Calculated properties

(10$\bar{1}$0)-oriented Ca$_3$AuSn$_3$Ge$_2$ surface (P$\bar{6}$2m), 6.5 Å slab by HSE (remark: doubtful: it includes the strain energy of another functional's geometry) → E$_{surf}$ 0.56 J/m2
SnGe (P63/mmc) by GGA-PBEsol → atomic volume 28.5 Å3/atom
CoCu3Sn6 (P21/c) by PET-OMat-S (machine-learned potential) → Voigt–Reuss–Hill shear modulus 24.49 GPa, Young's modulus (Voigt–Reuss–Hill average) 66.00 GPa, Hill-averaged Poisson ratio 0.347, speed of sound (longitudinal, polycrystalline) 3.655 km s⁻¹, polycrystalline transverse sound velocity 1.768 km s⁻¹, Θ$_D$ (elastic) 216.6 K
(101)-oriented Y$_8$InSe$_4$ surface (I4/m), 7.5 Å slab by r²SCAN → N(E) within ~0.2 eV of E$_F$ 0.708 states/eV per atom
Ba$_2$CuGe$_3$ (Fmmm), neutral Ge vacancy (site 1 of 2), calculated in a cell of 24 atoms by HSE → N(E) within ~0.4 eV of E$_F$ 0.294 states/eV per atom
CuCd$_2$InS$_4$ (I$\bar{4}$2m) by r²SCAN → Voigt–Reuss–Hill shear modulus 21.08 GPa, Young's modulus (Voigt–Reuss–Hill average) 57.22 GPa, second-order elastic constant C$_{11}$ 80.91 GPa, second-order elastic constant C$_{12}$ 58.11 GPa, second-order elastic constant C$_{13}$ 59.20 GPa, second-order elastic constant C$_{33}$ 85.88 GPa
Sr$_8$ZnAg (Cmmm) by HSE → calculated bandgap energy 0.00 eV
rhombohedral Sb, substitutional Au dopant, 1 of 32 replaced by r²SCAN → cell length a 4.298 angstrom, c lattice constant 11.57 angstrom, average nearest-neighbor distance at the 6-coordinate dopant site 2.982 angstrom, relative change in volume per atom -2.276 %
Ni$_5$Al$_2$Ge (C2/m) by r²SCAN (remark: doubtful: the average over energy may be far from the value at the Fermi level itself, and can even change the other way) → N(E) within ~0.4 eV of E$_F$ 0.547 states/eV per atom
Zr$_3$VN$_4$ (Pm$\bar{3}$m) by GGA-PBEsol (remark: not the ground state) → 589 nm reflectivity 75.94 %, refractive index at 589 nm 0.623, k (589 nm) 2.780, refractive index at 193 nm 2.487, k (193 nm) 1.802
Ga2BiSbO8 (Cmmm) by r²SCAN → calculated lowest direct band-gap energy E$_{dir}$ 0.582 eV
CsClF$_2$ (R$\bar{3}$m), neutral Cl vacancy, calculated in a cell of 32 atoms by r2SCAN+D4 → total spin magnetic moment of the cell 1 Bohr magnetons, max. atomic spin moment m$_s$ 0.245 Bohr magnetons